Task: estimate the transition-state theory on r2SCAN+rVV10 result for the etch step Br2(g) → Br (on a further Ge and a further Ge) + Br (on a further H), with the surface's Ge-Ge and Ge-H parted, which frees HBr (the first reaction of Br2 near the Ge-Ge back bond of (*Ge)GeBr3; once the site has reacted with 2 HBr) on Ge(111):H with one H per top Ge (lateral cell area of 1.25 nm²) (remark: this method missed its lab check on barriers; a lower path may exist; another bond may react more easily; the saddle may be that of another motion).
Answer: log10 of the reaction rate per free site (s⁻¹) from the gas at 1 Torr and 25 °C -8.3, log10 of the reaction rate per free site (s⁻¹) from the gas at 1 Torr and 250 °C -4.2, log10 of the reaction rate per free site (s⁻¹) from the gas at 1 Torr and 600 °C -1.8, log10 of the unimolecular rate constant in s⁻¹ at 25 °C, adsorbed state to transition state -4.7, log10 of the unimolecular rate constant in s⁻¹ at 250 °C, adsorbed state to transition state 2.3 and log10 of the unimolecular rate constant in s⁻¹ at 600 °C, adsorbed state to transition state 6.1